DFT results

Calculations on the (10-10) surface of wurtzite GaSb [P63mc] (7.6 Å film) with DFT (PBE) yield a specific surface energy of 0.37 J m-2.
With SevenNet-0 (machine-learned potential), we obtain for the (10-10) surface of Pd3PtTe4 [P-3m1] (7.2 Å film) a specific surface energy of 0.13 J m-2.
With DFT (PBEsol), we obtain for the (010) facet of SnGeO4 [Cmmm] (6.6 Å thick) a specific surface energy of 0.99 J m-2.
Calculations on the (110) facet of zircon gadolinium vanadate (10.3 Å thick) with LAK (remark: doubtful: it includes the strain energy of another functional's geometry) yield a specific surface energy of 0.96 J m-2.
Calculations on the (110) surface of LiInO2 [I41/amd] (6.1 Å film) with SevenNet-l3i5 (machine-learned potential) yield a specific surface energy of 1.25 J m-2.
With MEAM (force field), we obtain for the (110) surface of L10 CoPt [P4/mmm] (7.6 Å film) a specific surface energy of 2.38 J m-2.
Calculations on the (11-20) facet of Al2NP [P3m1] (5.2 Å thick) with DFT (PBE) yield a specific surface energy of 0.71 J m-2.
Calculations on the (11-20) facet of NbWC [P3m1] (7.7 Å thick) with MACE-MPA-0 (machine-learned potential) yield a specific surface energy of 2.75 J m-2.